Relaxed structures from a DFT study of the gas-phase ligand exchange Sc(Me-amd)Cp2 + AlH3 → ScH(Me-amd)Cp + AlH2Cp; Me-amd: N,N'-dimethylacetamidinate

They can include metastable forms and fragments. Learned potentials proposed many of the starting structures.

A free molecule (9 C, 15 H, 2 N and 1 Sc atoms, singlet), relaxed in ωB97X-D3(BJ):
27
pbc="F F F"
Sc 1.111 0.196 0.57
C -1.752 -1.181 1.869
H -1.124 -1.866 2.457
H -2.423 -0.666 2.58
H -2.373 -1.8 1.197
N -0.894 -0.263 1.154
C -1.368 0.658 0.317
C -2.836 0.873 0.049
H -3.089 1.934 0.191
H -3.062 0.622 -0.999
H -3.474 0.266 0.702
N -0.435 1.378 -0.307
C -0.787 2.373 -1.295
H -1.356 1.95 -2.143
H -1.383 3.199 -0.868
H 0.134 2.814 -1.703
C 1.379 -1.926 -0.637
H 0.528 -2.606 -0.691
C 2.37 -1.907 0.378
H 2.417 -2.572 1.242
C 3.284 -0.865 0.083
H 4.149 -0.582 0.681
C 2.853 -0.234 -1.111
H 3.337 0.616 -1.595
C 1.677 -0.89 -1.558
H 1.096 -0.635 -2.444
H 2.022 1.112 1.884

The reactants' complex (1 Al, 14 C, 22 H, 2 N and 1 Sc atoms, singlet), relaxed in ωB97X-D3(BJ):
40
pbc="F F F"
Sc 0.692 -0.327 0.838
C -1.065 2.555 -2.734
H -1.981 2.98 -2.29
H -1.284 2.27 -3.778
H -0.31 3.351 -2.761
N -0.532 1.447 -1.945
C -1.312 0.419 -1.603
C -2.704 0.289 -2.183
H -3.458 0.532 -1.416
H -2.887 -0.744 -2.508
H -2.861 0.95 -3.04
N -0.859 -0.478 -0.749
C -1.708 -1.615 -0.417
H -1.326 -2.106 0.49
H -2.75 -1.329 -0.196
H -1.718 -2.381 -1.213
C 2.7 -1.482 -0.023
H 3.285 -1 -0.805
C 1.607 -2.352 -0.236
H 1.21 -2.644 -1.208
C 1.117 -2.752 1.036
H 0.298 -3.449 1.223
C 1.908 -2.127 2.028
H 1.783 -2.235 3.106
C 2.878 -1.33 1.376
H 3.631 -0.708 1.862
C -0.431 -0.081 2.997
H -0.712 -0.975 3.556
C -1.242 0.609 2.061
H -2.248 0.322 1.753
C -0.508 1.713 1.571
H -0.835 2.414 0.803
C 0.752 1.723 2.223
H 1.552 2.444 2.051
C 0.799 0.622 3.105
H 1.637 0.352 3.746
Al 1.363 1.304 -1.792
H 1.889 0.085 -2.684
H 1.656 0.969 -0.205
H 1.972 2.763 -2.039

An intermediate (1 Al, 14 C, 22 H, 2 N and 1 Sc atoms, singlet), relaxed in ωB97X-D3(BJ):
40
pbc="F F F"
Sc -0.325 0.031 0.636
C 1.779 -2.555 -0.054
H 2.486 -2.451 -0.895
H 1.487 -3.618 0.026
H 2.329 -2.293 0.861
N 0.634 -1.685 -0.179
C -0.164 -1.706 -1.243
C 0.091 -2.624 -2.409
H 0.151 -3.666 -2.061
H -0.687 -2.55 -3.178
H 1.063 -2.376 -2.863
N -1.163 -0.836 -1.17
C -2.119 -0.64 -2.234
H -1.663 -0.237 -3.157
H -2.877 0.086 -1.903
H -2.659 -1.567 -2.498
C -0.555 -0.654 2.973
H 0.331 -1.038 3.481
C -0.95 0.705 2.91
H -0.422 1.545 3.361
C -2.128 0.781 2.125
H -2.68 1.691 1.884
C -2.455 -0.53 1.698
H -3.295 -0.808 1.06
C -1.483 -1.417 2.223
H -1.437 -2.492 2.05
C -0.52 2.213 -0.494
H -1.538 1.86 -0.685
C 0.601 1.932 -1.291
H 0.627 1.289 -2.172
C 1.705 2.69 -0.772
H 2.607 2.929 -1.348
C 1.206 3.462 0.338
H 1.803 4.142 0.948
C -0.133 3.149 0.523
H -0.781 3.541 1.308
Al 2.685 1.166 0.342
H 1.467 0.592 1.277
H 3.765 1.85 1.297
H 3.216 0.091 -0.714
